{"formula": "(010) Al₄GaP₃As₂ surface", "sg": "Cm", "case": "thickness t = 5.9 Å", "xc": "SevenNet-l3i5 (machine-learned potential)", "surface energy [J/m²]": 0.82}
{"formula": "Y5IrZn4", "sg": "P4/mmm", "case": "(110) surface, 7.4 Å film", "xc": "HSE12", "calculated band gap [eV]": 0.00}